Calculated properties

SiGe (space group F-43m) doped with 3.7×10²⁰ cm⁻³ V occupying 1.56% of the Ge sublattice, atomically ordered alloy, neutral dopants on a regular lattice, r2SCAN cell of the dopant-free crystal, SOC off
functional: r2SCAN
remark: not checked against measurements
vanadium character of the conduction band edge: 6.9 %
minority-spin CBM minus majority-spin CBM: -0.035 eV

reaction Ru(C6H6)(tmm)* → Ru(cyclo[CCHCHCHCHCH])(tmm)* + H* on Ru(0001) precovered with 10.1 H per nm², 1.59 nm² cell, tmm: trimethylenemethane
functional: RPBE//rev-vdW-DF2
remark: the barrier may be too high, as the path starts above the reactants' lowest state; the search may have missed a lower arrangement of the layer; any barrier to entering the layer is left out
transition-state energy relative to the gas-phase reactant: 1.00 eV

HI* on I-precovered Ni-terminated δ-Ni2Si(100) (cell axes ordered b < a < c, 6.7 I per nm²), in-plane cell area 1.05 nm²
functional: rev-vdW-DF2
net QTAIM charge on the adsorbate: 0.10 e
adsorption-induced work function change: 0.01 eV
highest adsorbate normal-mode frequency (harmonic approximation): 1537 cm^-1

a single Al adatom on Rh(111) under 1.5% of biaxial tension
functional: r2SCAN+rVV10
remark: this method missed its lab check on metal adatoms; the slab's magnetism may be an artefact
Ead, free-atom reference (negative for exothermic adsorption): -4.842 eV

cubic In2O3, defect pair of a Mo-on-In substitution and an Al-on-In substitution, charge +1, spin 1, on the In site with 6 O at a mean 2.18 Å and the In site with 6 O at a mean 2.19 Å, about C1 symmetry, nucleus: In with 6 O at 2.12 to 2.26 Å, 3.3 Å from the atom with the most spin
functional: r2SCAN on HSE06 geometries
remark: the isotropic part lacks core polarization
indium-115 isotropic HFC constant: 147 MHz
axial component of the ¹¹⁵In hyperfine tensor, (A∥ − a_iso)/2: 1.68 MHz

pristine cobalt (0001) substrate, surface Co atom (bonded to 9 Co, and to Zn of the adsorbate; level with the adsorbate-free surface's top heavy atom; one of 3 alike) beside reacted ZnMe2 (split into CH3Zn (on Co) and CH3 (on Co)), surface coverage 1.19 nm⁻²
functional: r2SCAN+rVV10
remark: other products may be lower
shortest Co–Co bond: 2.39 Å
max. Co-Co bond distance: 2.46 Å
interatomic distance of the Co-Zn bond (substrate to adsorbate): 2.53 Å

substrate-free GeO2 film (tetragonal rutile, P42/mnm) with (101) orientation and 6 layers of cations, in-plane lattice constants optimized, areas taken before relaxation, unpassivated
functional: r2SCAN+rVV10
remark: the same calculation in HSE06 missed its lab check; the k-mesh can miss a band edge
IP (bulk VBM, average of both sides): 7.98 eV

[WO(H2PO4)(OH)2(H2O)2] in water, distorted octahedral, doublet, ligand bound by 1 phosphoryl O, protonated at phosphoryl O ×2; ligand, in any protonation state: phosphate
functional: B3LYP-D4/C-PCM with no outer waters
W–phosphoryl O bond length: 2.066 Å
tungsten–oxo bond distance: 1.719 Å
length of the shortest W–OH bond: 1.952 Å
maximum W–OH bond distance: 1.964 Å
shortest tungsten–water bond length: 2.194 Å
greatest tungsten–oxygen bond length to an aqua ligand: 2.334 Å